DFT results

HSE06 on r²SCAN geometries predicts that an H atom (neighbours In at 1.75 Å (which has 3 O); nearest O at 2.96 and 3.03 Å) at an O vacancy holding one H (charge +1; as H on metal; the missing O was bonded to 2 In and 1 Zn; nearest metals In at 2.1 Å, Zn at 2.5 Å, In at 2.6 Å, Zn at 2.9 Å and Zn at 3.7 Å) in low-density a-InGaZnO4 model with ρ = 4.75 g·cm⁻³ (remark: such values missed their lab check, which had only other elements; a learned potential made the glass) has a nuclear quadrupole coupling constant C_Q of ²H of 0.063 MHz and an asymmetry η_Q of the quadrupole coupling tensor of 0.01.